DFT results

1. CN3Ti8 (C222, #21): GFN1-xTB (tight binding) volume 12 Å³/atom
2. AlGa5N5P (P3m1, #156), under biaxial strain of +4.5% in the (0001) plane: WC density of states within about 0.4 eV of the Fermi level 0.041 states/eV per atom